According to HSE03, a neutral Ge vacancy (site 4 of 5) in SiGe5N8 (Pm) (28-atom cell) has a computed widest gap near the Fermi level of 1.396 eV, a computed gap between filled and empty levels of 0.663 eV, a net spin moment of the cell of 4 μB and a largest spin moment on one atom of 0.625 μB.

At the HSE06@PBE level, BeZnO2 (I-42d) shows a computed widest gap near the Fermi level of 4.460 eV and a computed gap between filled and empty levels of 4.460 eV.

According to r2SCAN+D3(BJ), a neutral Ga vacancy (site 2 of 3) in Ga3AlN4 (Cm) (32-atom cell) has a computed widest gap near the Fermi level of 0.916 eV and a computed gap between filled and empty levels of 0.647 eV. When Al0.25Ga0.75N (alloy) is measured, the optical gap is 4.2 eV (film, nanostructure, 10 K, approximate absorption edge, waveguide layer in GaN quantum dot heterostructure, photoluminescence excitation).

According to r²SCAN, a substitutional Ca impurity at the Sc site in Sc2InN3 (I4/mmm) (1-in-10 replacement) has a computed widest gap near the Fermi level of 1.164 eV and a computed gap between filled and empty levels of 0.000 eV.